According to HSE06 on r2SCAN geometries, an O atom (bonded to 3 In at 2.09 to 2.11 Å) in melt-quenched amorphous InGaZnO4 (quench rate 3 K/ps) (defect-free, quenched sample 8) (remark: such values missed their lab check; a learned potential made the glass) has a quadrupole coupling C_Q of ¹⁷O of 3.14 MHz.